| Crystal | Case | Functional | On-site force constant of Ba (softest direction) [eV/Å²] | On-site force constant of Ba (intermediate direction) [eV/Å²] | On-site force constant of Ba (stiffest direction) [eV/Å²] |
|---|---|---|---|---|---|
| 4H-SiC | Ba incorporated on the C sublattice, 4H, C(h) site, charge state +2, 2 unpaired electrons | r2SCAN | 9.8 | 9.8 | 10.3 |